We ran r²SCAN on the Al$_3$AsS$_3$(310) surface [Cm] and found that its specific surface energy is 0.68 J m⁻².

When the L12 scandium trialuminide(100) surface is calculated with r²SCAN, the specific surface energy is 1.44 J m⁻².

When the alpha-ZrBa$_2$F$_8$(100) surface is calculated with r2SCAN+rVV10, the specific surface energy is 0.55 J m⁻².

When the RbCs$_2$O(10$\bar{1}$4) surface [P$\bar{3}$m1] is calculated with r2SCAN+rVV10, the specific surface energy is 0.10 J m⁻².